We ran HSEsol on Al₂Ru₂Ce₂C [C2/m] (-1.5% uniaxial strain along [100]) and found that its magnetic moment is 0.29 μB per atom. We ran HSE on Fr2NaLiTe2 [P-4m2] and found that its heat of formation is -1.10 eV atom⁻¹. We ran r²SCAN-L on Al2IBr [C2/m] (on the lattice of Ga2IBr) and found that its hole effective mass (harmonic mean over directions) is 0.335 m0. When AgCsS₃ [C2/c] (+2% biaxial strain in the (001) plane) is calculated with r²SCAN (remark: doubtful), the hole effective mass (harmonic mean over directions) is 2.156 m0.